First-principles data

Within rev-vdW-DF2, H$_2$ on p(2×1)-O/Mo(110), 0.5 ML O in threefold hollows (adsorbed as the whole molecule, 0.89 per square nanometre) (remark: not checked against measurements) is found to have an electronic adsorption energy ΔE$_{ads}$, exothermic negative of -0.04 eV.
Cl adsorbed on Si(111):H, one H per top Si atom (adsorbate density 0.87 nm^-2) was studied in r²SCAN+rVV10 (remark: not checked against measurements; a bond of the surface opens), where its electronic adsorption energy ΔE$_{ads}$, exothermic negative equals -1.58 eV and its E(adsorbate/surface) − E(surface) − ½E(Cl$_2$) equals -0.27 eV.
Within rev-vdW-DF2//r²SCAN+rVV10, ClF$_3$-adsorbed α-cristobalite SiO$_2$ (101) surface, 4.9 single silanol groups/nm² (adsorbed as the whole molecule, 0.61 per square nanometre) (remark: the same calculation in r2SCAN+rVV10 missed its lab check; at best metastable, as a reacted form is lower in r2SCAN+rVV10) is found to have an electronic adsorption energy ΔE$_{ads}$, exothermic negative of -0.64 eV.
PH3 adsorbed on aminated monoclinic HfO2(001), with 3.8 bridging NH2 and 3.8 bridging OH per nm² (coverage 0.95 per nm², intact) was studied in r²SCAN+rVV10 (remark: not checked against measurements; the surface is metastable, as it has a lower form), where its electronic adsorption energy ΔE$_{ads}$, exothermic negative equals -0.51 eV.
adsorbed acetic acid on the bare (0001) surface of ruthenium (adsorbed as the whole molecule, 0.99 per square nanometre) was studied in vdW-DF2 (remark: the same calculation in r2SCAN+rVV10 missed its lab check), where its electronic adsorption energy ΔE$_{ads}$, exothermic negative equals -0.67 eV.
Within RPBE-D3//r²SCAN+rVV10, PCl3 adsorbed on amorphous Al2O3 with 7.2 OH per nm² (coverage 0.90 per nm², intact) (remark: not checked against measurements; one small patch, and a learned potential made the glass; the surface is metastable, as it has a lower form; at best metastable, as a reacted form is lower in r2SCAN+rVV10) is found to have an electronic adsorption energy ΔE$_{ads}$, exothermic negative of -0.66 eV.
Within CCSD(T)-corrected RPA+rSE//r²SCAN+rVV10, H$_2$S on beta-Si$_3$N$_4$ (0001) having 6.0 OH/nm² plus 6.0 NH/nm² (adsorbed as the whole molecule, 0.67 per square nanometre) (remark: not checked against measurements; the surface is metastable, as it has a lower form) is found to have an electronic adsorption energy ΔE$_{ads}$, exothermic negative of -0.30 eV.
Within r²SCAN+rVV10, atomic Cl adsorbed on chlorinated rutile TiO2(110), with 2.6 terminal Cl and 2.6 bridging Cl per nm² (adsorbate density 0.87 nm^-2) (remark: not checked against measurements; depends on the slab's thickness; a bond of the surface opens) is found to have an electronic adsorption energy ΔE$_{ads}$, exothermic negative of -1.34 eV and an E(adsorbate/surface) − E(surface) − ½E(Cl$_2$) of -0.03 eV.
CF$_3$COOH/(2×2)-O/Ir(111) with a quarter monolayer of fcc-site O (adsorbed as the whole molecule, 0.98 per square nanometre) was studied in r²SCAN+rVV10 (remark: not checked against measurements; at best metastable, as a reacted form is lower in r2SCAN+rVV10; a bond of the surface opens), where its electronic adsorption energy ΔE$_{ads}$, exothermic negative equals -1.20 eV.